Simulation summary

With r²SCAN, we obtain for Cu<sub>2</sub>AuBiSe<sub>4</sub> in No. 121 (remark: doubtful: the cell and its end members may not have kept one structure) an excess enthalpy over a mechanical mixture of I-42m Cu<sub>3</sub>BiSe<sub>4</sub> and I-42m Au<sub>3</sub>BiSe<sub>4</sub> of 6.781 meV atom⁻¹.